Calculations on NaCrP$_2$S$_6$ (100) (P2$_1$/c) with r²SCAN yield an ionization potential of 6.50 eV. Calculations on Ba$_2$UO$_5$ (100) (C2/c) with r²SCAN yield an ionization potential of 3.55 eV. Calculations on the (100) surface of NaAs (P21/c) with r2SCAN+rVV10 yield an ionization potential of 3.27 eV. With r²SCAN, we obtain for the (110) surface of CuTaO3 (C2/m) an ionization potential of 5.03 eV.